According to optB88-vdW, Sn substituting for Al (next to 4 As) in Al3As2Sb (Pmn21) (1 in 12) (remark: doubtful: it includes the strain energy of another functional's geometry) has a substitution energy of 1.7 eV. According to r2SCAN+rVV10, Co at the Nb position (Co(Nb)) in δ′-NbN (P63/mmc, hexagonal) (1-in-24 replacement) has a substitution energy of 3.3 eV. At the r2SCAN meta-GGA level, intermetallic YLu3Ni16Cd4 (P-43m, cubic) shows a volume per atom of 14 A^3/atom. According to r2SCAN meta-GGA, a neutral Mg monovacancy (V(Mg)) in MgRuSi4 (magnesium ruthenium silicide) (Fmmm, orthorhombic) (24 atoms per supercell) has a density of states N(E) averaged over approximately EF ± 0.4 eV of 0.216 states/eV per atom. At the r2SCAN meta-GGA level, Al substituting for Pt in Y2PtAg (P4/mmm) (1 in 8) shows a density of states N(E) averaged over approximately EF ± 0.4 eV of 0.612 states/eV per atom. At the BLYP level, a 2D slab of InGa3Se3S shows a CBM depth below vacuum of 3.8 eV. According to r2SCAN+SOC, Ca2La2Ag8Si7Ge (Imma, orthorhombic) (dopants far apart) has a density of states N(E) averaged over approximately EF ± 0.4 eV of 0.268 states/eV per atom. According to rSCAN, Ba3CaO4 (barium calcium oxide) (Pm-3m, cubic) has a direction-averaged hole mass mh (harmonic mean) of 0.909 m0. According to HSE06 hybrid DFT, intermetallic VCr8(1 0 0) surface (I4/mmm, tetragonal) (8.5 Å slab) has a work function of 4.1 eV. At the r2SCAN meta-GGA level, neutral antisite As on the Ga sublattice (As(Ga)) (site 1 of 4) in Ga3NAs2 (Pmm2, orthorhombic) (pure-element reservoirs, 24-atom supercell) shows a defect formation energy of 1.6 eV. At the B1WC level, Ag at the Mo position (Ag(Mo)) (site 1 of 2) in beta′-MoO3 (1-in-8 replacement) shows a calculated largest eigenvalue gap in the neighborhood of the Fermi level of 1.531 eV, a calculated E_LUMO − E_HOMO of 1.531 eV, a total spin magnetic moment of the cell of 3 Bohr magnetons and a max. atomic spin moment ms of 1.080 Bohr magnetons. Measurements on undoped MoO3 (Pnma) find an optical gap of 3.05 eV. At the r2SCAN+D3(BJ) level, ScSiSe3 (R-3, rhombohedral) shows a direction-averaged hole mass mh (harmonic mean) of 2.196 m0.